First-principles data

formula  case  method  remark  core-level Ga 2p binding-energy shift (relative to its element's mean in the defect-free film) [eV]
In-Ga-Zn oxide (amorphous, 5:1:3 metal atomic ratio)  Ga atom (neighbours O at 1.81, 1.83, 1.83 and 1.92 Å; nearest metal Zn at 3.24 Å; 2.41 Å from the defect) at interstitial H (charge +1; as a hydroxyl; nearest metals Zn at 2.2 Å, Ga at 2.4 Å, In at 2.5 Å, In at 2.8 Å and In at 2.9 Å)  HSE06 ΔSCF on r²SCAN geometries  not checked against measurements; a learned potential made the glass; without the cell's charged background, about 0.2 eV higher per unit of positive charge  -0.07